Calculated properties

We ran transition-state theory on optB88-vdW//r2SCAN+rVV10 on trichloro(cyclopentadienyl)hafnium adsorbed on a full inhibitor layer of butanethiol (bound by BuSH → C4H9S* + ½ H2; 6.1 per nm²) on bare (110) face of tungsten (in-plane cell area 1.48 nm², pressure of the gas 10 Pa) (remark: not checked against measurements; with estimated vibrations) and found that its log10 of the equilibrium fractional coverage by the intact molecule at 250 °C, ignoring reactions is -10.5.